YBS3 [R32] / r2SCAN+rVV10 / net magnetic moment: 0.00 μB/atom
Pb2BiO2 [P21/m] / HSE / calculated band gap: 0.89 eV
orthorhombic TiBe₂O₄ [Fdd2] / r²SCAN / formation energy: -3.02 eV/atom
tetragonal TiSi₃Se₄S₄ [P4̄] / vdW-DF-cx / formation energy: -0.61 eV/atom